DFT results

Calculations on a Ru_i center in anatase (titania) with HSE06 + a hydrogenic model with r²SCAN's band mass (remark: a lower state may be missing; less sure for a partly filled d or f shell; the host's gap is unsure; this method missed its lab check) yield a (+2/+1) thermodynamic transition level above the valence band edge of 3.67 eV, a (+2/+1) thermodynamic transition level below the conduction band edge of 0.02 eV, a (+1/0) thermodynamic transition level above the valence band edge of 3.68 eV and a donor ionization energy (+1/0) of 0.00 eV. With DD-RSH-CAM, we obtain for an Al_C center in 4H-carborundum (space group No. 186) (Wyckoff 2b site, 4-fold coordinated by Si, mean neighbour distance 1.88 Å) (remark: a lower state may be missing; a charge may not be stable; this method missed its lab check) a (+3/+2) thermodynamic transition level above the valence band edge of 0.74 eV, a (+3/+2) thermodynamic transition level below the conduction band edge of 2.59 eV, a (+2/+1) thermodynamic transition level above the valence band edge of 0.89 eV and a (+2/+1) thermodynamic transition level below the conduction band edge of 2.45 eV. With HSE06, we obtain for a Cu_i center in zinc telluride (ZnTe) (remark: a lower state may be missing; the guest may have taken a host atom's site; spin-orbit coupling matters here, and is left out; less sure for a partly filled d or f shell; this method missed its lab check) a (+1/-1) thermodynamic transition level above the valence band edge of 1.92 eV and a (+1/-1) thermodynamic transition level below the conduction band edge of 0.41 eV. Calculations on C_O-H_i in m-hafnium dioxide (3-fold Hf-coordinated O site, mean distance 2.08 Å, total magnetic moment 1 μB for q = +2 and 0 μB for q = +1) with DD-r²SCAN (remark: it has rearranged away from the named sites; one charge is never the lowest (negative U)) yield a (+2/+1) thermodynamic transition level above the valence band edge of 2.95 eV and a (+2/+1) thermodynamic transition level below the conduction band edge of 3.63 eV. Calculations on the in-layer Se interstitial defect in free-standing ML 2H-MoSe2 with dielectric-dependent range-separated hybrid r²SCAN (remark: the same atoms are lower as another defect; such values missed their lab check) yield an acceptor ionization energy (0/-1) of 2.04 eV, a (0/-1) thermodynamic transition level below the conduction band edge of 0.40 eV and a (0/-1) charge transition level relative to the vacuum level of -3.95 eV. With rev-vdW-DF2, we obtain for Sn substitutional at the Hf site of freestanding single-layer 1T-HfS2 (remark: such values missed their lab check) a (-1/-2) thermodynamic transition level above the valence band edge of 1.45 eV, a (-1/-2) thermodynamic transition level below the conduction band edge of -0.23 eV and a (-1/-2) charge transition level relative to the vacuum level of -5.07 eV. Calculations on Si on Se's site in 2H-WSe2 (space group P63/mmc) with G₀W₀@r²SCAN + r²SCAN+rVV10 relaxation energies (remark: not converged with the cell's size; not checked against measurements) yield an acceptor ionization energy (0/-1) of 0.63 eV. With r²SCAN with HSE06 band edges, we obtain for interstitial Au in alpha-Si3N4 (space group P31c) (remark: a lower state may be missing; spin-orbit coupling matters here, and is left out; less sure for a partly filled d or f shell; a charge may not be stable; the carriers may be the host's own; the host's gap may be too narrow) a (-1/-3) thermodynamic transition level above the valence band edge of 5.96 eV and a (-1/-3) thermodynamic transition level below the conduction band edge of 0.17 eV. With HISS, we obtain for Hg on Al's site in wurtzite AlN (space group P63mc) (net spin 2 μB at charge +1 and 1 μB at charge 0) (remark: this method missed its lab check) a (+1/0) thermodynamic transition level above the valence band edge of 0.94 eV and a donor ionization energy (+1/0) of 5.68 eV. With rev-vdW-DF2, we obtain for In substituting for Mo in free-standing monolayer 2H-MoTe2 (remark: such values missed their lab check) a (+1/0) thermodynamic transition level above the valence band edge of -0.06 eV, a donor ionization energy (+1/0) of 1.17 eV and a (+1/0) charge transition level relative to the vacuum level of -5.14 eV. With HSE06, we obtain for (CH)_S defect in isolated 1L 1T-SnS2 (remark: one charge is never the lowest in HSE06 (negative U); such values missed their lab check) a (+1/0) thermodynamic transition level above the valence band edge of 1.49 eV, a donor ionization energy (+1/0) of 1.03 eV, a (+1/0) charge transition level relative to the vacuum level of -5.95 eV, an acceptor ionization energy (0/-1) of 0.97 eV, a (0/-1) thermodynamic transition level below the conduction band edge of 1.55 eV and a (0/-1) charge transition level relative to the vacuum level of -6.47 eV. With DD-PBE0 on r²SCAN geometries, we obtain for an extra Mo atom in amorphous Si4O5N2 (mean over cells' lowest sites) (remark: not checked against measurements; a learned potential made the glass) a (+3/+2) thermodynamic transition level above the valence band edge of 1.34 eV and a (+2/0) thermodynamic transition level above the valence band edge of 3.36 eV. Calculations on Te on S's site in free-standing monolayer 1T-ZrS2 with rev-vdW-DF2 (remark: such values missed their lab check) yield a (+2/0) thermodynamic transition level above the valence band edge of -0.13 eV, a (+2/0) thermodynamic transition level below the conduction band edge of 1.27 eV and a (+2/0) charge transition level relative to the vacuum level of -6.73 eV. Calculations on an O_i center in silicon carbodiimide nitride (Si2CN4) (space group No. 41) with DD-RSH-CAM (remark: a lower state may be missing; this method missed its lab check) yield a (0/-2) thermodynamic transition level above the valence band edge of 3.95 eV and a (0/-2) thermodynamic transition level below the conduction band edge of 3.52 eV. With DD-r²SCAN, we obtain for Va_O-Va_O in hafnium zirconate (HfZrO4) (space group No. 7) (chemically ordered alloy, most stable configuration at every charge state) (remark: its two charges lie on unlike sites or axes; not checked against measurements) a (+2/+1) thermodynamic transition level above the valence band edge of 4.15 eV, a pressure dependence of the (+2/+1) level above E_V, d(E_T − E_V)/dP of -5 meV/GPa and a pressure coefficient of the depth of the (+2/+1) charge transition level below the conduction band edge of 18 meV/GPa. Calculations on a P_O center in hafnon (hafnium orthosilicate) with r²SCAN with HSE06 band edges (remark: the host's gap may be too narrow; this method missed its lab check) yield a (+1/0) thermodynamic transition level above the valence band edge of 3.25 eV, a donor ionization energy (+1/0) of 3.99 eV, an acceptor ionization energy (0/-1) of 4.08 eV and a (0/-1) thermodynamic transition level below the conduction band edge of 3.16 eV. Calculations on a vanadium substitutional on Zr in lead zirconate titanate 50/50 (Pb2ZrTiO6) (space group No. 160) with r²SCAN with HSE06 band edges (remark: less sure for a partly filled d or f shell; the host's gap is unsure; this method missed its lab check) yield a (+1/0) thermodynamic transition level above the valence band edge of 2.14 eV, a donor ionization energy (+1/0) of 1.74 eV, an acceptor ionization energy (0/-1) of 2.48 eV, a (0/-1) thermodynamic transition level below the conduction band edge of 1.40 eV, a (-1/-2) thermodynamic transition level above the valence band edge of 2.90 eV and a (-1/-2) thermodynamic transition level below the conduction band edge of 0.98 eV. With r²SCAN+rVV10, we obtain for interstitial vanadium inside the layer in free-standing monolayer 2H-WS2 (remark: the same atoms are lower as another defect; such values missed their lab check) a (+1/0) thermodynamic transition level above the valence band edge of 0.20 eV, a donor ionization energy (+1/0) of 1.78 eV, a (+1/0) charge transition level relative to the vacuum level of -5.76 eV, an acceptor ionization energy (0/-1) of 1.15 eV, a (0/-1) thermodynamic transition level below the conduction band edge of 0.83 eV and a (0/-1) charge transition level relative to the vacuum level of -4.81 eV. Calculations on an As_S center in cubic cadmium(II) sulfide (space group No. 216) with r²SCAN with HSE06 band edges (remark: may be too deep; a charge may not be stable; this method missed its lab check) yield a (+2/+1) thermodynamic transition level above the valence band edge of 0.31 eV and a (+2/+1) thermodynamic transition level below the conduction band edge of 1.79 eV. Calculations on an Au_Zr center in zirconium oxide (ZrO2) (space group No. 29) with HSE06 (remark: spin-orbit coupling matters here, and is left out; less sure for a partly filled d or f shell; the host's gap may be too narrow) yield a (-1/-2) thermodynamic transition level above the valence band edge of 2.93 eV, a (-1/-2) thermodynamic transition level below the conduction band edge of 2.60 eV, a (-2/-3) thermodynamic transition level above the valence band edge of 3.29 eV and a (-2/-3) thermodynamic transition level below the conduction band edge of 2.24 eV. With r²SCAN with HSE06 band edges, we obtain for an Au_Si center in zircon (ZrSiO4) (remark: spin-orbit coupling matters here, and is left out; less sure for a partly filled d or f shell; the host's gap may be too narrow) a (-2/-3) thermodynamic transition level above the valence band edge of 4.05 eV and a (-2/-3) thermodynamic transition level below the conduction band edge of 2.40 eV. Calculations on a Ge_Sb center in indium(III) antimonide (InSb) with r²SCAN+rVV10 with HSE06 band edges + a hydrogenic model with r²SCAN's band mass (remark: an unsure finite-size correction; spin-orbit coupling matters here, and is left out; this method missed its lab check) yield an acceptor ionization energy (0/-1) of 0.02 eV and a (0/-1) thermodynamic transition level below the conduction band edge of 0.34 eV. When InSb (F-43m) is measured, the defect level above the valence band is 9.25 meV (for Ge, acceptor, Sb site, far-infrared absorption). Calculations on N on O's site in amorphous Ga-Zn oxide (Ga:Zn = 1:5) (at an O site originally bonded to Ga at 1.82 Å, Zn at 1.96 Å, Zn at 2.02 Å, Zn at 2.38 Å) with r²SCAN (remark: a learned potential made the glass; not checked against measurements, and a related check on crystals missed; one site in one model) yield a (+1/-1) thermodynamic transition level above the valence band edge of 0.37 eV. With r²SCAN with HSE06 band edges + a hydrogenic model with r²SCAN's band mass, we obtain for a Zn_i center in indium(III) nitride (InN) (remark: an unsure finite-size correction; a lower state may be missing; this method missed its lab check) a (+2/+1) thermodynamic transition level above the valence band edge of 0.66 eV, a (+2/+1) thermodynamic transition level below the conduction band edge of 0.02 eV, a (+1/0) thermodynamic transition level above the valence band edge of 0.67 eV and a donor ionization energy (+1/0) of 0.01 eV.